Calculated properties

crystal & space group & case & theory & remark & result & experiment \\
\hline
ZrSi2 & Cmcm & (001) surface, 9.1 Å film & DFT-PBE & doubtful: it includes the strain energy of another functional's geometry & E_surf 1.5 J/m^2 & - \\
GeSiO4 & C2221 & (110) surface, 10.0 Å film & DFT-PBE & doubtful: it includes the strain energy of another functional's geometry & E_surf 1.1 J/m^2 & - \\
Zr3GeO8 & I-42m & neutral vacancy on the Zr sublattice (8-fold site), supercell size: 24 atoms & DFT-PBE & - & theoretical energy gap between occupied and unoccupied states 0.000 eV & - \\
MoW3Pt6Au6 & I4mm & - & DFT-PBE & - & volume 17 Å3/atom & - \\
NaMnP & P4/nmm & (100)-oriented surface, t_film = 11.1 Å & DFT-PBEsol & - & E_surf 1.2 J/m^2 & - \\
BeBr2 & Ibam & Cl substituting for Br, 1 in 20 & PBE+D3(BJ) & - & a 5.503 Å; unit cell dimension b 10.43 Å; c lattice constant 5.500 Å; average nearest-neighbor distance at the 2-coordinate dopant site 2.034 Å; relative change in volume per atom -0.728 % & - \\
alpha-cristobalite SiO2 & P41212 & (001) surface, 5.3 Å film & DFT-PBE & - & ionization energy 7.9 eV & SiO2 (amorphous): ionisation energy 9.4 eV \\
germanium phosphide & C2/m & nanosheet, 3-layer slab & HSE06@PBE & - & E_vac − E_CBM 3.9 eV & - \\
K2MgMnF6 & C2/m & (110)-oriented surface, t_film = 12.4 Å & HSE03 & - & theoretical energy gap 4.3 eV & - \\
In6Te5S & Cm & - & SevenNet-l3i5+D3(BJ) (machine-learned potential) & - & polycrystalline shear modulus in the Voigt-Reuss-Hill approximation 10.98 GPa; VRH Young's modulus 28.69 GPa; maximum phonon frequency at Γ (simulation cell) 218.5 cm-1; ν_H 0.307 & - \\
CsRbCd2Br6 & Fm-3m & - & DFT-PBEsol & - & theoretical energy gap 0.7 eV & - \\
In3PAs2 & P3m1 & (11-20)-oriented surface, t_film = 4.3 Å & DFT-PBEsol & - & mean NN distance 2.541 Å; film thickness t from the outermost nuclear positions 2.786 Å; shortest interatomic contact 2.485 Å & - \\
In4N3Cl3 & Cm & - & DFT (LDA) & doubtful: the gap is so narrow that the bands may be crossed or inverted & theoretical energy gap 0.1 eV & - \\
KRbSn2O3 & R-3m & In substitutional on Sn, 1/8 substitution & PBEsol+D3 & doubtful & net magnetic moment of the simulation cell (spin only) 0.404 μB; maximum local spin moment 0.148 μB & - \\
LaGaSc2O6 & R3 & neutral vacancy on the Sc sublattice (site 2 of 2), supercell size: 40 atoms & DFT-PBE & - & average displacement of first-nearest-neighbor atoms away from the defect site 0.278 Å; maximum atomic displacement in the host lattice 0.394 Å & - \\
InGaAsSb & R3m & (11-20)-oriented surface, t_film = 8.8 Å & DFT-PBE & - & ionization energy 4.7 eV & - \\
NbW2ReS8 & Pmm2 & - & rev-vdW-DF2 & - & theoretical largest spacing between adjacent energy levels near the Fermi level 0.642 eV; theoretical energy gap between occupied and unoccupied states 0.642 eV & - \\
NbWSe2Te2 & P-6m2 & In substitutional on W, 1/4 substitution & vdW-DF-C09 & doubtful: it includes the strain energy of another functional's geometry & substitution energy 2.4 eV & - \\
WMoAl6 & P-1 & - & DFT-PBE & - & total magnetic moment per atom 0.1 μB/atom & - \\
AuAg & - & (11-20)-cut slab, ~9 Å slab cut parallel to {110} of the cubic parent structure, with Pd occupying the outermost Ag sites & WC & - & density of states within about 0.2 eV of the Fermi energy 0.344 states/eV per atom & - \\
Al2AsN & P4/mmm & - & DFT-HSE06 & - & theoretical energy gap 0.0 eV & - \\
GeSb2Se2Te2 & R3m & - & r2SCAN+rVV10 & - & formation energy -0.1 eV/atom & - \\
zinc germanium nitride & R-3m & - & HSE06+D3(BJ) & - & theoretical energy gap 2.1 eV & ZnGeN2 (Pna21): band gap 3.3 eV (approximate value) \\
Zr6CN5 & C2/m & (100)-oriented surface, t_film = 14.5 Å & PW91 & doubtful: it includes the strain energy of another functional's geometry & E_surf 2.6 J/m^2 & - \\